Simulation summary

According to TASK, the oxygen vacancy (V_O) close to the interface of ZnO(11-20) with amorphous Al2O3 (0.6 Å deep in ZnO from interface 2, site coordinated by 1 Al and 3 Zn) (remark: one site in one model; the same calculation in HSE06 missed its lab check) has a (+2/0) charge transition level above the VBM of ZnO of 1.67 eV.